Simulation summary

Within DFT-PBEsol, D022 TaAl$_3$ (remark: doubtful) is found to have a c-axis Drude plasma frequency of 2.056 eV.
Within r2SCANh, PbHgO2 in R-3m (on the lattice of BaHgO2) is found to have a calculated direct band gap of 3.065 eV.
Experimentally, ScN (rock-salt, Fm-3m) has a smallest direct gap of 2.1 eV. Within PBE0, h-ScN is found to have a calculated direct band gap of 2.994 eV.
BaSr3O4 in Pm-3m was studied in DFT (LDA), where its mean atomic volume equals 17.4 A^3/atom.